First-principles data

Task: estimate the r²SCAN molecular dynamics result for a recoiling As atom in InGaAs2 (CuAu-ordered zinc blende structure, bonded to 2 Ga and 2 In, 144-atom cell at 0 K, kicked along [-1 0.89 0.53], 12° from pointing at a bonded neighbour, on a line that passes 0.5 Å from the Ga atom 2.4 Å ahead, one trajectory after a recoil of 10.9 eV).
Answer: distance of the struck atom from its site (at 7.3 fs) 0.38 Å, distance of the struck atom from its site (at 9.52 fs) 0.49 Å, distance of the struck atom from its site (at 11.85 fs) 0.60 Å, distance of the struck atom from its site (at 20.59 fs) 0.91 Å, distance of the struck atom from its site (at 27.65 fs) 1.01 Å and distance of the struck atom from its site (at 40.87 fs) 1.05 Å

Task: estimate the r²SCAN molecular dynamics result for a recoiling Se atom in WSe2 (2H polytype, 3 W bonds, 150-atom cell, 0 K, lattice relaxed with r2SCAN+rVV10, recoil direction [-0.11 -0.89 1 -0.55], 104° from a bond, straight path passing 1.2 Å from the Se atom 4.9 Å ahead, single trajectory, initial kinetic energy 11.9 eV) (remark: may be off, as a trajectory didn't conserve energy well).
Answer: distance of the struck atom from its site (at 694.47 fs) 5.06 Å and distance of the struck atom from its site (at 1039.47 fs) 5.67 Å

Q: What does r²SCAN molecular dynamics give for a recoiling Sb atom in Sb2Te3 (tetradymite structure, bonded to 6 Te, 140-atom cell at 0 K, at r2SCAN+rVV10's lattice, kicked about 3° off the line of one of its bonds, towards that neighbour, 3° from pointing at a bonded neighbour, 54° from the c axis, on a line that passes 0.1 Å from the Te atom 3.0 Å ahead, one trajectory after a recoil of 14.3 eV)?
A: The distance of the struck atom from its site (at 7.56 fs) is 0.36 Å, the distance of the struck atom from its site (at 9.96 fs) is 0.47 Å, the distance of the struck atom from its site (at 17.44 fs) is 0.80 Å, the distance of the struck atom from its site (at 23.12 fs) is 1.02 Å, the distance of the struck atom from its site (at 34.91 fs) is 1.26 Å and the distance of the struck atom from its site (at 51.77 fs) is 1.27 Å.

Task: estimate the r²SCAN molecular dynamics result for a recoiling B atom in BN (hexagonal BN structure, atom with 3 N neighbours, 192 atoms at 0 K, lattice from r2SCAN+rVV10, recoil direction [-0.54 -0.46 1 0.4] (43° from a bond), passing 0.8 Å from the B atom 5.0 Å along the path, one run with a 32.6 eV recoil).
Answer: distance of the struck atom from its site (at 2.33 fs) 0.55 Å, distance of the struck atom from its site (at 3.29 fs) 0.75 Å, distance of the struck atom from its site (at 4.83 fs) 1.05 Å, distance of the struck atom from its site (at 7.09 fs) 1.46 Å, distance of the struck atom from its site (at 10.13 fs) 1.97 Å and distance of the struck atom from its site (at 15.65 fs) 2.81 Å

Task: estimate the r²SCAN molecular dynamics result for a recoiling N atom in GaN (P63mc) (wurtzite, PKA bonded to 4 Ga, 192-atom supercell at 0 K, launched toward a bonded neighbor about 3° off that bond axis, 3° from the direction to a bonded neighbor, 71° from the c axis, impact parameter 0.1 Å with the Ga atom 1.9 Å ahead, single trajectory at a PKA energy of 29.7 eV).
Answer: distance of the struck atom from its site (at 2.78 fs) 0.55 Å, distance of the struck atom from its site (at 3.92 fs) 0.73 Å, distance of the struck atom from its site (at 5.14 fs) 0.86 Å, distance of the struck atom from its site (at 8.18 fs) 0.74 Å, distance of the struck atom from its site (at 11.39 fs) 0.35 Å and distance of the struck atom from its site (at 17.54 fs) 0.64 Å

Task: estimate the r²SCAN molecular dynamics result for a recoiling In atom in InP (F-43m) (bonded to 4 P, 144-atom cell at 0 K, kicked about 3° off [-1-1-1], 68° from pointing at a bonded neighbour, on a line that passes 2.2 Å from the P atom 4.4 Å ahead, one trajectory after a recoil of 10.9 eV) (remark: may be off, as a trajectory didn't conserve energy well).
Answer: distance of the struck atom from its site (at 75.08 fs) 2.67 Å, distance of the struck atom from its site (at 110.77 fs) 3.35 Å, distance of the struck atom from its site (at 168.17 fs) 3.99 Å, distance of the struck atom from its site (at 251.65 fs) 4.43 Å, distance of the struck atom from its site (at 371.65 fs) 4.49 Å and distance of the struck atom from its site (at 559.49 fs) 5.27 Å

Task: estimate the r²SCAN molecular dynamics result for a recoiling Al atom in AlAs (F-43m) (4-fold coordinated by As, 144 atoms in the cell, 0 K, knock-on direction ≈3° from [111] and 3° from an outward bond vector, As atom 2.5 Å ahead and 0.1 Å off that line, one run with recoil energy 24.8 eV).
Answer: distance of the struck atom from its site (at 409.22 fs) 4.60 Å and distance of the struck atom from its site (at 608.88 fs) 5.14 Å